DFT results

## Nb2TaN3 (P-6m2, hexagonal), substitutional C impurity at the N site (next to 6 Nb), 1 of 12 replaced
PBEsol results
substitution energy: 1.9 eV

## CdPb2Hg3S3Se3 (P31m)
WC results
remark: doubtful: it includes the strain energy of another functional's geometry
energy of mixing from CdHgSSe and PbHgSSe in the P3m1 structure: 2.660 meV/atom

## Ru2NbTi (P4/mmm, tetragonal), (1 1 0) facet, slab thickness = 6.6 Å
LDA results
work function: 4.4 eV

## NaCl, (001) film, ~14 Å thick
LDA results
ionization potential: 6.6 eV

## Ti2SiGe3 (C2), (100) surface, 6.5 Å film
PBE results
density of states within about 0.2 eV of the Fermi level: 0.674 states/eV per atom

## Ge3Si3N8 (R3), neutral N interstitial, 28-atom cell, from the pure elements
r²SCAN results
remark: doubtful: it includes the strain energy of another functional's geometry
formation energy: 3.7 eV

## Sb3GaSe3STe2 (Cm, monoclinic)
vdW-DF-C09 results
formation energy: -0.3 eV per atom

## Cu2InGaO4 (P-3m1), (10-10) surface, 13.6 Å film
PBEsol results
electron affinity: 4.7 eV